{"compound": "tetragonal LuLaNa₂O₄", "space_group": "I4̄m2, #119", "method": "DFT-PBE", "CBM effective mass [m₀]": 0.41}
{"compound": "CaSb2", "space_group": "P21/m", "system": "Ge substituting for Sb (6-fold site), 1 in 16", "method": "DFT-PBEsol", "N(E) within ~0.4 eV of E_F [states/eV per atom]": 0.313}
{"compound": "Cu2ScN2I", "space_group": "I-4m2", "system": "(100) surface, 6.1 Å film", "method": "SevenNet-l3i5 (machine-learned potential)", "specific surface energy [J m-2]": 0.36}
{"compound": "NbRe3S4Te4", "space_group": "R3m", "system": "neutral S-on-Re antisite, 24-atom cell", "method": "DFT-PBEsol", "N(E) within ~0.4 eV of E_F [states/eV per atom]": 0.394}
{"compound": "rhombohedral HfSiC₂", "space_group": "R3m, #160", "system": "P substituting for C (P_{C}) (next to 3 Hf and 1 Si), (0001) biaxial strain ε_∥ = +2.25% (ordered-cell indexing), 7.14% P", "method": "HSEsol", "remark": "doubtful: the moment doesn't fit the electron count, so bands are partly filled on this k-mesh", "calculated largest spacing between adjacent energy levels near the Fermi level [eV]": 1.239, "calculated energy separation between the highest filled and lowest empty states [eV]": 0.000, "net spin magnetization integrated over the cell [μB]": 0.521, "maximum local spin moment [μB]": 0.046}
{"compound": "cubic Co (cobalt metal)", "space_group": "Fd3̄m, #227", "system": "(111) surface, 5.6 Å thick film", "method": "r²SCAN+rVV10", "remark": "doubtful: it includes the strain energy of another functional's geometry", "specific surface energy [J m-2]": 2.99, "observed": "Co (phase not stated): mean surface energy = 2.282 J/m² (high temperature, printed temperature unit doubtful)"}
{"compound": "rhombohedral Ge₇Si₃", "space_group": "R3m, #160", "system": "neutral Ge vacancy (V_{Ge}) (site 5 of 7), 30-atom supercell, Si-rich conditions", "method": "r²SCAN+rVV10", "remark": "doubtful: it includes the strain energy of another functional's geometry", "defect formation energy [eV]": 3.30}
{"compound": "Al4HfZrC5", "space_group": "R3m", "system": "neutral C vacancy (site 1 of 5), 33-atom cell", "method": "DFT-PBEsol", "N(E) within ~0.4 eV of E_F [states/eV per atom]": 0.149}
{"compound": "tetragonal AlTc₂", "space_group": "I4/mmm, #139", "system": "neutral Tc vacancy (V_{Tc}), 27-atom supercell", "method": "DFT-PBEsol", "N(E) within ~0.4 eV of E_F [states/eV per atom]": 0.569}
{"compound": "BaSrSbVO6", "space_group": "Pm", "method": "DFT-PBE", "net magnetization [μ_B/atom]": 0.07}
{"compound": "monoclinic SnGeS₂Se₂", "space_group": "Pm, #6", "method": "PBE+D3(BJ)", "formation energy [eV per atom]": -0.33}
{"compound": "tetragonal NiFe₂", "space_group": "I4/mmm, #139", "system": "neutral N in an interstitial position (Nᵢ), 27-atom supercell", "method": "DFT-PBE", "maximum displacement of a host atom from its unrelaxed position [Å]": 0.098}
{"compound": "monoclinic NbTiGe₂Si₂", "space_group": "C2, #5", "system": "W substituting for Nb (W_{Nb}), with 25% tungsten", "method": "DFT-PBE", "N(E) within ~0.4 eV of E_F [states/eV per atom]": 0.357}
{"compound": "Ga3AlAs2N2", "space_group": "Pm", "method": "DFT-PBEsol", "N(E) within ~0.4 eV of E_F [states/eV per atom]": 0.070, "enthalpy of mixing ΔH_mix from the Pm end members Ga₃AlN₄ and Ga₃AlAs₄ [meV per atom]": 215.8}
{"compound": "α′-InAg₃", "space_group": "Pm3̄m, #221", "system": "neutral In vacancy (V_{In}), 32-atom supercell", "method": "DFT-PBE", "remark": "doubtful", "N(E) within ~0.4 eV of E_F [states/eV per atom]": 0.280}
{"compound": "Zn3In2Te6", "space_group": "P3m1", "system": "Ge substituting for In (4-fold site), 1 in 6", "method": "DFT-PBEsol", "remark": "doubtful: it includes the strain energy of another functional's geometry", "ΔE_sub [eV]": 0.94}